Calculated properties

Formula & Symmetry & Case & Theory & Result & measured \\
\hline
wurtzite beryllium sulfide & - & at 16 GPa & DFT-r2SCAN & unit-cell edge length a 3.287 Å; length of lattice vector c 5.436 Å; crystal density 2.682 g/cm^3; mean NN distance 2.020 Å; d$_{min}$(S–first shell) 2.020 Å; maximum first-shell bond length around sulfur 2.027 Å & BeS (cubic, F-43m) at ambient pressure: density = 2.36 g/cm³ (298 K) \\
BaHOAt & C2/m, monoclinic & - & PET-MAD-S 1.6 (machine-learned potential) & Debye temperature derived from elastic moduli 113.9 K & - \\